- GaP (No. 216), substitutional Ni on the Ga site at the P core of the Lomer edge dislocation, Burgers vector 1/2⟨110⟩, line along ⟨110⟩, glide plane (001), core structure: 5/7 ring, one defect per 15.4 Å of line: r2SCAN (remark: this method missed its lab check in Si; may be much too strong, as the cell's other dislocations add to the shear; includes the potential of a charged line, which depends on the cell; the crystal between the cell's cores is strongly sheared) dislocation binding energy for a Fermi level 0.34 eV above the valence band maximum, positive if attractive 0.71 eV, dislocation binding energy for a Fermi level 1.14 eV above the valence band maximum, positive if attractive 1.14 eV
- antipolar o-HfO₂ (Pbca) with 6.25% Y cation substitution compensated by 1.56% vacancies on the O sublattice, Hf₃₀Y₂O₆₃ SQS supercell, one configuration, matched to the polar phase's (111) plane at 0% biaxial strain, own lowest-energy orientation: PBEsol (remark: not checked against measurements) smallest pseudocubic lattice constant 5.037 Å, median of the three pseudocubic lattice parameters 5.068 Å, longest pseudocubic lattice constant 5.224 Å
- a single Bi adatom on bare TiC(100): RPBE (remark: the same calculation in r2SCAN+rVV10 missed its lab check on metal adatoms) E_ads (vs. isolated atom, negative = bound) -1.707 eV
- pristine RuAl(110), ordered monolayer of the phosphonic acid C4H11O3P (R-PO(OH)2 → RPO3H* + ½ H2, R = butyl), coverage 3.19 molecules nm⁻², 2 per surface cell: rev-vdW-DF2 (remark: this kind of calculation missed its lab check; r2SCAN+rVV10's magnetism here may be an artefact) coating thickness t (highest atom of the surface before coating to highest atom of the monolayer, H ignored) 5.7 Å